DFT-PBEsol run on YSc3InN5 (Imm2) finished: formation energy = -1.6 eV per atom
MACE-MPA-0 (machine-learned potential) run on Ta₄Co₇Ag (R3̄m) finished: formation energy = 0.0 eV per atom
DFT-PBEsol run on La₆LuGaO (F4̄3m) finished: formation energy = -0.7 eV per atom
SevenNet-l3i5 (machine-learned potential) run on Ni₄SnSb (P4mm) finished: formation energy = -0.2 eV per atom